{"compound": "orthorhombic CuHgIS", "space_group": "Pna2₁", "method": "HSE06", "theoretical minimum direct band gap [eV]": 1.80}
{"compound": "tetragonal BaSn₃Zn", "space_group": "I4mm", "method": "r2SCAN", "net magnetic moment μ [μB/atom]": 0.00}
{"compound": "rhombohedral Li₅Mg₂N₃", "space_group": "R3m", "method": "r2SCAN", "⁷Li NQR frequency [MHz]": 0.386, "⁷Li quadrupolar coupling constant [MHz]": 0.771}
{"compound": "tetragonal HgK₂O₂", "space_group": "I4/mmm", "method": "HSE06, of the electrons alone, at long wavelengths", "double refraction": 0.203, "refractive index n": 1.672}
{"compound": "L12 LuPt₃", "space_group": "Pm3̄m", "method": "phonons alone in r²SCAN, at 300 K", "electronic mean free path ℓ at T = 300 K calculated with r²SCAN [nm]": 10.1}
{"compound": "ScB12", "space_group": "Fm-3m", "method": "r2SCAN", "root-mean-square band velocity at EF [10⁵ m/s]": 9.99}
{"compound": "LaAlGeH", "space_group": "P3m1", "method": "PBEsol", "formation energy per atom [eV per atom]": -0.61}
{"compound": "tetragonal CuLi₂Sn₂", "space_group": "I4₁/amd", "method": "r²SCAN, from the optical spectrum", "plasma frequency ωp of the free electrons [eV]": 5.07}
{"compound": "hexagonal STh", "space_group": "P6₃/mmc", "method": "PBEsol", "formation energy per atom [eV per atom]": -1.84, "experiment": "STh (Fm-3m): formation enthalpy -399.6 kJ/mol, or -2.0706 eV/atom (298 K)"}
{"compound": "rhombohedral BiI₂Mg", "space_group": "R3̄m", "method": "HSE06", "theoretical minimum direct band gap [eV]": 1.04}
{"compound": "orthorhombic CaOSb₂Sr₃", "space_group": "Immm", "method": "r2SCAN", "calculated density [g/cc]": 4.57, "energy relative to competing phases [meV per atom]": 10, "cohesive energy [eV per atom]": 4.05}
{"compound": "Hf2Ru3As2", "space_group": "R3m", "method": "HSE06", "theoretical electronic band gap [eV]": 0.00}